First-principles data

[HSE06 on r2SCAN geometries] In-Ga-O in the amorphous phase (In:Ga at. ratio 1:1), O atom (bonded to 2 In and 1 Ga at 1.83 to 2.16 Å), quenched, defect-free, sample ID 8 (remark: such values missed their lab check; a learned potential made the glass): quadrupole coupling C_Q of ¹⁷O = 4.68 MHz
[r2SCAN on HSE06 geometries] Ge, Bi_Ge-P_Ge pair, at the measured lattice, charge +1, spin 1/2, about Cs symmetry, nucleus: Ge with 4 Ge at 2.43 to 2.44 Å, 3.76 Å from the atom with the most spin, mean of 2 alike (remark: this charge is never the stable one; rough, as it's sensitive to the k-mesh; the isotropic part lacks core polarization): isotropic ⁷³Ge hyperfine coupling a = -11.0 MHz, axial ⁷³Ge hyperfine coupling b (A∥ = a + 2b) = -0.30 MHz